{"formula": "L21 AlTaNi2", "xc": "DFT-HSE06", "remark": "not checked against measurements; the lattice has imaginary phonons at 295 K in one or more functionals", "product ρλ of resistivity and mean free path (constant mean free path) [×10⁻¹⁶ Ω m²]": 13.2}